formula  symmetry  functional  result
CaAl2Si2-type BaCd2As2  P-3m1  hybrid DFT (HSE06)  complexity factor of the holes in HSE06 0.8; hole mass in HSE06, in the lightest direction 0.28 mₑ; hole mass in HSE06, in the heaviest direction 0.57 mₑ; least vertical distance from the holes' band to the next, near its edge, in HSE06 0.08 eV; assured complexity factor of the holes in HSE06 0.8; assured density-of-states mass of the holes in HSE06 0.29 mₑ
Sc5Pd2Bi(114) slab  I4/mcm  DFT (r2SCAN)  surface energy 1.17 J/m²
SrAu11Tl  C2/m  DFT (r2SCAN)  energy of formation -0.17 eV per atom
SnAs3  R-3m  r²SCAN+rVV10  volume 23.8 Å³ per atom